At the PBEsol at r²SCAN's lattice level, the silicon–oxygen complex (Si_Hf–O_i) in hafnium oxide [Pca21, #29] (net charge +2, oxygen site of coordination number 3, defect symmetry C1) shows a ⟨d(Si–O)⟩ over 3 O neighbors of the defect Si of 1.686 Å, an O–O interatomic distance ranked 2nd shortest at the defect of 1.484 Å and a smallest bond length r(O–O) in the defect center of 1.455 Å.